DFT results

Pd-Al compound PdAl (P213), Pd–vacancy pair on the Al sublattice by RPBE + transition-state theory with r2SCAN vibrations (remark: the same calculation in r2SCAN missed its lab check on diffusion in compounds) => log10 of the defect diffusion coefficient in cm²/s at 300 °C -11.3
Ni2Si (Pnma), interstitial Ni by PBEsol + transition-state theory with r2SCAN vibrations (remark: the same calculation in r2SCAN missed its lab check on diffusion in compounds) => log10 of the defect diffusion coefficient along the c axis in cm²/s at 300 °C -5.0
surface Al vacancy on Al-terminated Al4Ca(112) (I4/mmm phase), lowest-energy termination, no surface reconstruction by r2SCAN + transition-state theory with r2SCAN vibrations (remark: this method missed its lab check on pure metals' adatoms; uses lower magnetic states in which it wasn't relaxed) => log10 D_defect (cm²/s) at 300 °C, ∥ [-110] -9.4, log10 of the surface mass-transport diffusivity δD (cm³/s) at 100 °C along [-110], stoichiometric crystal -33.2, log10 of the surface mass-transport diffusivity δD (cm³/s) at 300 °C along [-110], stoichiometric crystal -24.3, log10 of the surface mass-transport diffusivity δD (cm³/s) at 400 °C along [-110], stoichiometric crystal -21.9
Al vacancy on Au-terminated fluorite AuAl2(100), lowest-energy termination, no surface reconstruction by r2SCAN + transition-state theory with r2SCAN vibrations (remark: this method missed its lab check on pure metals' adatoms; its lowest form is 2 × Al vacancy plus Al adatom; a lower form of the defect may exist; this ideal face wouldn't be stable in equilibrium) => log10 of the defect diffusion coefficient in cm²/s at 300 °C -9.2, log10(δD_s / cm³ s⁻¹) at 100 °C, stoichiometric crystal -23.0, log10(δD_s / cm³ s⁻¹) at 300 °C, stoichiometric crystal -18.2, log10(δD_s / cm³ s⁻¹) at 400 °C, stoichiometric crystal -16.8